Task: estimate the mBEEF result for Au2Al2SeS3 in P1 (remark: doubtful: it includes the strain energy of another functional's geometry).
Answer: enthalpy of mixing ΔH_mix from the P2/c end members AuAlS2 and AuAlSe2 9.031 meV atom⁻¹